DFT results

Crystal  Symmetry  Method  Magnetization M [μB per atom]
Fe5 Mo1 V6  Immm  DFT (r2SCAN)  0.3